Calculated properties

| compound | space group | system | theory | remark | result |
|---|---|---|---|---|---|
| La2AgBi | P4/mmm, tetragonal | Cu_{Ag} center, 1 out of 8 | r²SCAN | - | average DOS within approximately ±0.4 eV of the Fermi level 0.839 states/eV per atom |
| Mg3Y3Pt2Cu | P31m | neutral Pt vacancy, 27-atom cell | GGA-PBEsol | - | average DOS within approximately ±0.4 eV of the Fermi level 0.728 states/eV per atom |
| MgPd5Ga | P4/mmm, tetragonal | neutral Pd_{Mg} center, supercell size: 28 atoms | rev-vdW-DF2 | - | average DOS within approximately ±0.4 eV of the Fermi level 0.783 states/eV per atom |
| FeIrB | Fdd2 | neutral B vacancy, 24-atom cell | GGA-PBEsol | - | average DOS within approximately ±0.4 eV of the Fermi level 0.741 states/eV per atom; spin polarisation of the electronic states near the Fermi level -32.54 %; net spin magnetic moment per cell 20.11 μ_B; maximum local spin moment 2.646 μ_B |
| Fe4Ir3Ni | C2/m | - | r²SCAN | not the ground state | average DOS within approximately ±0.4 eV of the Fermi level 1.061 states/eV per atom; spin polarisation of the electronic states near the Fermi level -2.80 %; maximum local spin moment 2.838 μ_B |
| Ag2Cu3NiSn2 | Pmm2, orthorhombic | neutral Ni_{Cu} center (next to 4 Ag, 4 Cu and 4 Sn), supercell size: 32 atoms | vdW-DF2 | - | average DOS within approximately ±0.4 eV of the Fermi level 0.371 states/eV per atom |
| MnRuCoSn | F-43m, cubic | - | GGA-PBEsol | - | average DOS within approximately ±0.4 eV of the Fermi level 0.760 states/eV per atom; spin polarisation of the electronic states near the Fermi level 64.73 %; maximum local spin moment 3.142 μ_B |
| SnGe11 | Pm | Sb substituting for Ge (site 1 of 11), 1 in 44 | optB86b-vdW | doubtful | average DOS within approximately ±0.4 eV of the Fermi level 0.109 states/eV per atom |
| AgAu11Zn6Ga12 | P31m, trigonal | - | r²SCAN | - | average DOS within approximately ±0.4 eV of the Fermi level 0.345 states/eV per atom |
| Hf3ZrC3N | Cm, monoclinic | - | OFR2 | - | average DOS within approximately ±0.4 eV of the Fermi level 0.165 states/eV per atom |
| ordered InTe0.4Se0.4S0.2 | R3m, rhombohedral | Cl_{S} center, 1 out of 4 | DFT-LDA | - | average DOS within approximately ±0.4 eV of the Fermi level 0.365 states/eV per atom |
| BaAu3Ga2 | P6/mmm, hexagonal | - | GGA-PBEsol | - | average DOS within approximately ±0.4 eV of the Fermi level 0.432 states/eV per atom |
| PuOsB2 | Pnma, orthorhombic | Ta_{Pu} center, 1 out of 8 | rVV10 | - | average DOS within approximately ±0.4 eV of the Fermi level 1.092 states/eV per atom; spin polarisation of the electronic states near the Fermi level 76.24 %; net spin magnetic moment per cell 30.25 μ_B; maximum local spin moment 4.068 μ_B |
| HfZrNb2N4 | P3m1 | neutral Nb-on-Zr antisite, 32-atom cell | HSE | - | average DOS within approximately ±0.4 eV of the Fermi level 0.196 states/eV per atom |
| ScHf2ZrN4 | P2/m | neutral N vacancy (next to 3 Hf, 1 Sc and 2 Zr), 32-atom cell | GGA-PBEsol | - | average DOS within approximately ±0.4 eV of the Fermi level 0.277 states/eV per atom |
| TaRh4 | I4/mmm, tetragonal | - | AM05 | - | average DOS within approximately ±0.4 eV of the Fermi level 1.135 states/eV per atom |
| Ca3La3Pd4 | C2, monoclinic | Li_{Pd} center (site 1 of 3), 1 out of 12 | r²SCAN | - | average DOS within approximately ±0.4 eV of the Fermi level 0.761 states/eV per atom |
| Sc4RhPd2Ga | R-3m | Cu substituting for Pd, 1 in 8 | HSE | - | average DOS within approximately ±0.4 eV of the Fermi level 0.427 states/eV per atom |
| Ca2LaFe3O9 | P-3m1, trigonal | - | vdW-DF-C09 | - | average DOS within approximately ±0.4 eV of the Fermi level 0.322 states/eV per atom; spin polarisation of the electronic states near the Fermi level -50.72 %; maximum local spin moment 2.676 μ_B |
| ordered Hf1.5Ti2.5Ru | P1, triclinic | - | GGA-PBEsol | - | average DOS within approximately ±0.4 eV of the Fermi level 1.136 states/eV per atom; Ti4Ru–Hf4Ru mixing energy (I4/m endmembers as reference) 29.28 meV/atom |
| TiTa4NbC6 | P3m1, trigonal | neutral V_{C} center (site 1 of 6), supercell size: 48 atoms | r²SCAN | - | average DOS within approximately ±0.4 eV of the Fermi level 0.306 states/eV per atom |
| IrCoCu2Al6 | P3m1, trigonal | - | mBEEF | - | average DOS within approximately ±0.4 eV of the Fermi level 0.276 states/eV per atom |
| TiMnCu4Ga2 | P4/mmm | Ag substituting for Ti, 1 in 4 | GGA-PBEsol | - | average DOS within approximately ±0.4 eV of the Fermi level 0.429 states/eV per atom; spin polarisation of the electronic states near the Fermi level 1.81 %; net spin magnetic moment per cell 14.81 μ_B; maximum local spin moment 3.490 μ_B |
| Co2NiAl | P4/mmm, tetragonal | Cd_{Al} center, 1 out of 8 | r²SCAN | - | average DOS within approximately ±0.4 eV of the Fermi level 0.709 states/eV per atom; spin polarisation of the electronic states near the Fermi level -59.45 %; net spin magnetic moment per cell 25.8 μ_B; maximum local spin moment 1.738 μ_B |